[r2SCAN+rVV10] amorphous SiCN:H dielectric whose H atomic fraction is 39% (represented by Si36N22C28H54), reaction Si-CH3 + HCl → Si-Cl + CH4 of one molecule with one Si-CH3 bond, at a representative 1.87 Å Si–C bond, with the attacked Si coordinated by 4 C, and the leaving C by 3 H and 1 Si at 111°, 111° and 112° to that bond (remark: this method missed its lab check on reaction energies; the glass is a bond-switching model): reaction energy (from the free gas and the empty glass, with the by-product removed to the gas, negative if favourable) = -1.32 eV
[HSE06 on r2SCAN+rVV10 geometries] polar orthorhombic (Pca21) ZrO2 with Sc on 6.25% of the cation sites and compensating vacancies on 1.56% of the O sites, (001) film, -3% biaxial strain, Zr30Sc2O63 SQS cell, homogeneous polarization switching with polar and spacer layers interchanged (remark: not checked against measurements): switching barrier = 38.2 meV per formula unit
[HSE06] triclinic Ge4Se3S (P-1, No. 2), Al dopant on a Ge site, ordered alloy, host site 2i (neighbors: 1 × S, 2 × Se, ⟨d⟩ = 2.53 Å) (remark: a charge may not be stable; not checked against measurements): transition level above valence band (+1/0) = 0.68 eV, transition level below conduction band (+1/0) = 0.79 eV, transition level above valence band (0/-1) = 0.71 eV, transition level below conduction band (0/-1) = 0.75 eV
[ωB97X-D3(BJ)] gaseous MeNHNH2⁺, doublet, cation of: methylhydrazine: zero-point energy = 2.214 eV
[PBEsol] the Ti adatom on Al/Ti-terminated D022 Al3Ti(112), ideal cut (remark: the same calculation in r2SCAN missed its lab check on pure metals' adatoms; its lowest form is Ti on Al's site plus Al adatom; uses lower magnetic states in which it wasn't relaxed; this ideal face wouldn't be stable in equilibrium): migration barrier (across [11-1]) = 1.07 eV, activation energy of diffusion, formation plus migration (across [11-1], stoichiometric crystal at 300 °C) = 3.16 eV, migration barrier counted from the lowest metastable state on its path (across [11-1]) = 0.64 eV
[B2GP-PLYP-D3(BJ)//ωB97X-D3(BJ)] gas-phase dissociative electron attachment e⁻ + C3H8 → nPr + H⁻, parent molecule: propane (remark: not checked against measurements): thermochemical threshold energy at 0 K = 3.69 eV
[PBE0-D3(BJ)] gaseous ScCp2Me: shortest Sc-C distance (centre to ligand) = 2.224 Å, longest Sc-C distance (centre to ligand) = 2.473 Å, intrinsic atomic orbital charge on the central Sc = 1.34 e, Bader charge on the central Sc = 1.83 e
[ωB97M-V//PBE0-D3(BJ)] gas-phase reaction Ca(OEt)2 → Ca(OEt) + OEt (remark: not checked against measurements): bond dissociation enthalpy at 298 K = 399.9 kJ/mol, Gibbs energy of reaction at 298 K and 1 bar = 354 kJ/mol, Gibbs energy of reaction at 500 K and 1 bar = 320 kJ/mol, Gibbs energy of reaction at 700 K and 1 bar = 286 kJ/mol
[ωB97M-V//ωB97X-D3(BJ)] gas-phase dissociative electron attachment e⁻ + HfCl3(dmp) → HfCl2(dmp) + Cl⁻, dmp: 3-dimethylaminopropyl (remark: not checked against measurements): thermochemical threshold energy at 0 K = 1.80 eV
[r2SCAN+rVV10 on rescaled rev-vdW-DF2 geometries] single tungsten atom substituted into the iridium lattice 4.4 Å beneath the (111) face (remark: the same calculation in rev-vdW-DF2 missed its lab check on pure metals): substitution energy (W taken from solid W, Ir returned to solid Ir) = -1.30 eV
[r2SCAN ΔSCF on r2SCAN+rVV10 geometries] Ru(0001), with a quarter layer of O in hcp hollows (2×2), surface O atom (bonded to 3 Ru, and to W of the adsorbate; level with the adsorbate-free surface's top heavy atom) beside reacted WOCl4 (split into Cl3OW (on O and Ru) and Cl (on Ru)), coverage 0.99 per nm² (remark: its lab check passed, but had no case like this; other products may be lower): core-level O 1s binding energy (from the Fermi level, calibrated to one measured line) = 530.42 eV
[PBEsol on r2SCAN+rVV10 geometries] slab model of the orthorhombic Pca21 ZrO2 (101) surface (free-standing, 8 cation layers), polar axis along c, 3 O per surface replaced by 2 F each, per 37 Å² cell (remark: not checked against measurements): energy of the crystal that it was cut from relative to the bulk monoclinic (P21/c) phase = 52.3 meV per cation
[RPBE-D3//r2SCAN+rVV10] SiMe2(NMe2)2 adsorbed on dried amorphous SiO2, with strained, exposed Si and 1.4 free OH per nm², coverage 0.69 per nm², intact (remark: the same calculation in r2SCAN+rVV10 missed its lab check; one small patch, and a learned potential made the glass; the surface is metastable, as it has a lower form): adsorption energy (negative if bound) = -1.68 eV
[r²SCAN] rhombohedral LaAlO3 (R-3c, No. 167), N dopant on an O site, lowest-energy configuration for each charge state (remark: rough, as the host's stress is far from linear; not checked against measurements): relaxation volume (charge -1, Fermi level at the valence band top) = 2.9 Å³, relaxation volume (charge -1, Fermi level at the conduction band bottom) = 3.8 Å³, slope of the formation energy with tensile biaxial strain in the (001) plane (charge -1, Fermi level at the valence band top) = -47 meV/%, slope of the formation energy with tensile strain under uniaxial stress along [100] (charge -1, Fermi level at the valence band top, minimum over orientations) = -26 meV/%, slope of the formation energy with tensile strain under uniaxial stress along [100] (charge -1, Fermi level at the valence band top, maximum over orientations) = 21 meV/%
[a collision-limit estimate on PBE0-D3(BJ)] gas-phase reaction ZrF(OMe)3 → Zr(OMe)3 + F (remark: not checked against measurements): log10 of an upper bound on the high-pressure rate constant in s⁻¹ (200 °C) = -51.7, log10 of an upper bound on the high-pressure rate constant in s⁻¹ (300 °C) = -39.6, log10 of an upper bound on the high-pressure rate constant in s⁻¹ (400 °C) = -31.0
[ωB97M-V/SMD//B3LYP-D4 with no outer waters] [YF6]³⁻ anion in water, octahedrally coordinated, singlet spin state: HOMO energy = -10.999 eV, LUMO energy (may be a diffuse state) = 0.958 eV, continuum solvation energy = -1793.3 kJ/mol, dipole moment (about the center of mass) = 0.02 D
[HSE06 on r2SCAN geometries] melt-quenched amorphous InGaZnO4 (quench rate 3 K/ps), In atom (bonded to 6 O; to 5 O without the defect; 2.80 Å from the defect) at interstitial H (charge -1; as a hydroxyl; nearest metals Ga at 2.4 Å, Ga at 2.5 Å, Zn at 2.5 Å, Ga at 2.8 Å and In at 2.8 Å) (remark: such values missed their lab check, which had only other elements; a learned potential made the glass; the structure isn't a minimum in HSE06; metals trap two of the electrons, and in HSE06 such forms are almost never as stable as charge +1; includes a lasting rearrangement of the glass): quadrupole coupling C_Q of ¹¹⁵In = 103 MHz
[HSE06 on r2SCAN geometries] rhombohedral InGaZnO4 (R3m) with Ti substituting for 11.1% of the In (1.4×10²¹ dopants per cm³), crystalline, Ga and Zn in distinct layers, ordered neutral dopants, lattice constants fixed at pristine r2SCAN values, SOC neglected (remark: not checked against measurements): mean energy of the majority-spin Ti d level in the conduction band (above the valence band edge) = 6.00 eV, bottom of the majority-spin Ti d level in the conduction band (above the valence band edge) = 5.80 eV, top of the majority-spin Ti d level in the conduction band (above the valence band edge) = 6.30 eV, filling of the majority-spin Ti d level in the conduction band = 0.0 %, share on Ti of the majority-spin Ti d level in the conduction band = 58 %
[PBEsol on r2SCAN geometries] potassium interstitial in amorphous CaMgSi2O6, charge: 0, configurational average over supercells (remark: not checked against measurements; a learned potential made the glass; charge or spin leaves the guest in some cells): barrier to migrate 10 Å from its lowest site = 2.15 eV
[rev-vdW-DF2] single phosphorus atom substituted into the rhodium lattice 1.2 Å beneath the (110) face, P moves off-site on relaxation (remark: this method missed its lab check on pure metals): substitution energy (P taken from gaseous PH3 minus 3/2 H2, Rh returned to solid Rh) = -1.83 eV, segregation energy (from the like site 5.2 Å deep, negative if this site is favored) = -1.26 eV
[r2SCAN ΔSCF on r2SCAN+rVV10 geometries] Mo(110), with half a layer of O in threefold hollows (2×1), C atom (in C2H6Al; bonded to 3 H and Al; one of 2 alike) of reacted AlMe3 (split into C2H6Al (on O) and CH3 (on Mo)), coverage 0.89 per nm² (remark: not checked against measurements; other products may be lower): core-level C 1s binding-energy shift (relative to C bonded to 3 H and Al in gaseous AlMe3, after adding the adsorbate-free surface's work function) = -1.11 eV, initial-state part of the C 1s shift (relative to C bonded to 3 H and Al in gaseous AlMe3, after adding the adsorbate-free surface's work function) = 0.55 eV, final-state (screening) part of the C 1s shift (relative to C bonded to 3 H and Al in gaseous AlMe3, after adding the adsorbate-free surface's work function) = -1.66 eV
[RPBE//rev-vdW-DF2] elementary step AlI3* + CoCl2* → AlClI3* + CoCl* on Al/Co-terminated CoAl(110) (remark: an adsorbate has partly split; close to its periodic image, so may depend on the cell's size; only an estimate, as no saddle converged): activation barrier from the separately adsorbed reactants = 0.68 eV
[PBE0-D3(BJ)] gas-phase reaction Si(NEtMe)4 + HF → SiF(NEtMe)3 + HNEtMe (remark: not checked against measurements; the barrier from the reactants' complex may be much higher): activation enthalpy at 298 K (one step, from separated reactants) = 37.3 kJ/mol, activation entropy at 298 K and 1 bar (one step, from separated reactants) = -165 J/(mol K)
[CCSD(T)//ωB97X-D3(BJ)] the gas-phase abstraction WF6 + CH3 → WF5 + CH3F (remark: the same calculation in ωB97M-V missed its lab check on activation energies; strong spin-orbit coupling is left out; its basis overbinds saddles with such heavy atoms, so the barrier is probably too low): activation enthalpy at 298 K (from separated reactants, doublet path) = 92.9 kJ/mol